First-principles data

formula & symmetry & case & method & remark & result & experimental value \\
\hline
Ta3NbS10 & P4mm, no. 99 & - & DFT (PBE) & - & formation energy per atom -0.5 eV per atom & - \\
WTiS3Se & P3m1, no. 156 & under 1.5 GPa & rev-vdW-DF2 & - & computed band gap E_g 0.0 eV & - \\
SnS & P6_3/mmc, no. 194 & - & LDA (VWN) & - & mean density of states in a window of roughly ±0.2 eV centred on E_F 0.184 states/eV per atom; Fermi velocity averaged over the Fermi surface 5.979 10⁵ m/s & - \\
BiNiO3 & R3c & -0.8% biaxial strain in the (0001) plane & DFT (PBEsol) & - & atomic volume 11 Å3/atom & - \\
SiGe & P63/mmc & - & DFT-LDA & - & atomic volume 17 Å3/atom & - \\
WMoO6 & Amm2, no. 38 & - & rev-vdW-DF2 & - & formation energy per atom -2.1 eV per atom & - \\
MgAg & R-3m, no. 166 & - & LAK & doubtful: it includes the strain energy of another functional's geometry & relative energy vs. the P3m1 polymorph -20.34 meV atom⁻¹ & - \\
GeSc2Se2Te2 & R-3m, no. 166 & - & DFT (PBEsol) & - & formation energy per atom -0.5 eV per atom & - \\
AgCuTa2O6 & R32, no. 155 & under uniaxial strain of -0.5% in the [0001] direction & PET-OMat-S (machine-learned potential) & - & atomic volume 12 Å3/atom & - \\
BiAlSb2 & P-4m2, no. 115 & - & MACE-MPA-0+D3(BJ) (machine-learned potential) & without LO-TO splitting & maximum zone-center phonon frequency (no LO-TO splitting) 291 cm^-1 & - \\
TiO2 & P3221 & -2.4% biaxial strain in the (11-20) plane & DFT (PBEsol) & - & static k value 8 & unstrained TiO2 (rutile, P42/mnm): static permittivity 100 (static) \\
InGa3As2Sb2 & Pm, no. 6 & (001) plane strained biaxially by -3% & PET-OMat-S (machine-learned potential) & - & E_strain 16.57 meV atom⁻¹; average of the two in-plane principal stresses (tension taken as positive) -3.182 GPa & - \\
pyrite-type OsS2 & Pa-3, no. 205 & - & DFT (PBE) & doubtful & mean density of states in a window of roughly ±0.4 eV centred on E_F 0.056 states/eV per atom & - \\
PbZrO2Se & P4/mmm & - & DFT (PBE) & - & lowest q = 0 optical phonon frequency ν_opt (minus sign if imaginary) -136.2 cm^-1 & - \\
Ga3AlS6 & R3 & - & r2SCAN meta-GGA & - & average electron effective mass 0.14 m_0 & - \\
Ni3Au5 & P4mm, no. 99 & - & PET-OMat-S (machine-learned potential) & - & lowest q = 0 optical phonon frequency ν_opt (minus sign if imaginary) 37.49 cm^-1 & - \\